Simulation summary

* hexagonal GaN, boron dopant on a gallium site adjacent to a phosphorus dopant on a nitrogen site, charge +1, spin 1/2, about Cs symmetry, nucleus: Ga with 4 N at 1.95 to 2.09 Å, 3.1 Å from the atom with the most spin: DD-PBE0 on HSE06 geometries (remark: this charge is never the stable one) nuclear quadrupole coupling constant (NQCC) of gallium-69 20.1 MHz, net unpaired spin inside the atomic Voronoi polyhedron 0.000 electrons